Simulation summary

Compound & Symmetry & Method & Volume [Å³ per atom] \\
\hline
MgHg3S2Te2 & R3m & HISS & 29.5 \\
Zn$_2$Cd$_3$Se$_3$STe & Cm, No. 8 & SevenNet-l3i5 (machine-learned potential) & 27.5 \\